Simulation summary

Crystal	Symmetry	Case	Functional	Remark	Result	experiment
MgHg4Se5	I-4m2	-	PBEsol	-	ΔH<sub>f</sub> -0.39 eV per atom	-
AuCu<sub>8</sub>(101) surface	I4/mmm, no. 139	film thickness 9.9 Å	PBEsol+D3(BJ)	-	work function 4.59 eV	-
As<sub>2</sub>SSe<sub>2</sub>	C2/m, no. 12	iodine substitutional on selenium (I<sub>Se</sub>) (3-fold site), substituted fraction x = 1/12	HSE06+D3(BJ)	-	calculated largest eigenvalue gap in the neighborhood of the Fermi level 0.357 eV; calculated E<sub>LUMO</sub> − E<sub>HOMO</sub> 0.357 eV; net spin magnetisation per cell 0.996 Bohr magnetons; maximum spin magnetic moment on a single atom 0.158 Bohr magnetons	undoped As2SSe2 (amorphous): optical gap 1.94 eV
BaAlBO<sub>3</sub>F<sub>2</sub>	P6<sub>3</sub>/m, no. 176	neutral vacancy on the boron sublattice (V<sub>B</sub>), 48-atom host supercell	r2SCAN+rVV10	-	net spin magnetisation per cell 3 Bohr magnetons; maximum spin magnetic moment on a single atom 0.853 Bohr magnetons	-
alpha-lithia	-	nickel substitutional on lithium (Ni<sub>Li</sub>), substituted fraction x = 1/32	PBEsol+U	-	net spin magnetisation per cell 1 Bohr magnetons; maximum spin magnetic moment on a single atom 1.041 Bohr magnetons	-
BeZnTe<sub>2</sub>(11-20) surface	P3m1, no. 156	film thickness 6.2 Å	HSE06	-	surface energy per unit area 0.28 J/m^2	-
CsRb<sub>4</sub>Br<sub>5</sub>	I4/mmm, no. 139	-	PBEsol	-	second-order elastic constant C<sub>33</sub> 32.37 GPa; second-order elastic constant C<sub>44</sub> 3.72 GPa; ν<sub>H</sub> 0.291; polycrystalline longitudinal sound velocity 2.522 km/s; speed of sound (shear waves, polycrystal) 1.370 km/s; Debye temperature from elastic constants 131.4 K	-
PtPdNi<sub>2</sub>Si<sub>4</sub>	Pm, no. 6	-	MACE-MPA-0 (machine-learned potential)	-	ΔH<sub>f</sub> -0.56 eV per atom	-
MoSn2	I4/mcm	Cd substituting for Sn, 1 in 16	LDA	-	substitution energy E<sub>sub</sub> 0.91 eV	-
Mg<sub>2</sub>Cd<sub>3</sub>SSe<sub>4</sub>	Cm, no. 8	-	TASK	-	optical transition energy (median) 7.492 eV	-
RuNi8	I4/mmm	(101) surface, 12.7 Å film	HSE06	-	maximum spin magnetic moment on a single atom 1.821 Bohr magnetons	-
Sc<sub>3</sub>GeTe<sub>2</sub>	Fddd, no. 70	-	r2SCAN+SOC	doubtful: it includes the strain energy of another functional's geometry	ΔH<sub>f</sub> -1.28 eV per atom	-